At the transition-state theory on optB88-vdW//r2SCAN+rVV10 level, (ethylcyclopentadienyl)(pyrrolyl)ruthenium adsorbed on methylated amorphous SiO2 as a model for SiOCH, with 2.8 Si–CH3 nm⁻² and 1.4 OH nm⁻² (supercell area of 1.45 nm²) (remark: not checked against measurements; one patch of a glass that a learned potential made; the slab may have a lower form) shows an Arrhenius E_des for intact molecular desorption at 250 °C of 1.18 eV, a log10(k_des/s⁻¹) for molecular desorption at 150 °C of 4.3, a log10(k_des/s⁻¹) for molecular desorption at 250 °C of 7.0, a log10(k_des/s⁻¹) for molecular desorption at 350 °C of 8.9 and a log10(k_des/s⁻¹) for molecular desorption at 450 °C of 10.1.